According to r²SCAN+rVV10, pseudomorphic Co on Al(110) (remark: this method missed its lab check on wetting; the reference is hcp Co, though this method puts fcc lower) has an energy to add 2 monolayers together from the unstrained bulk metal, per cell with one atom in each of 0.88 eV.